First-principles data

- CsCdBi (P4/nmm): PBEsol N(E) within ~0.2 eV of E_F 0.135 states/eV per atom
- β-Lu2Si2O7: r2SCAN minimum optical phonon frequency ω_min at the Γ point (imaginary modes negative) 90.81 cm-1, average electronic part of the relative permittivity 3.102, static refractive index n(0) averaged over directions 1.761 [lab value: Lu2Si2O7 (C2/m): refractive index 1.74 (Ce-doped)]
- FeB-type TiSi, biaxially strained by +1% in the (001) plane, cell otherwise fixed: SevenNet-l3i5 (machine-learned potential) minimum optical phonon frequency ω_min at the Γ point (imaginary modes negative) 156.2 cm-1
- Ag5In (C2/m): WC calculated energy band gap 0.00 eV